Computed values

compound & space group & method & mean density of states in a window of roughly ±0.2 eV centred on EF [states/eV per atom] & Voigt–Reuss–Hill shear modulus [GPa] & aggregate Young's modulus Y (VRH) [GPa] & νH & polycrystalline longitudinal elastic wave velocity vl [km/s] & polycrystalline shear wave velocity [km/s] \\
\hline
monoclinic Nb2Ti3C5 & C2/m & DFT-PBEsol & 0.286 & 210.7 & 508.4 & 0.206 & 9.557 & 5.813 \\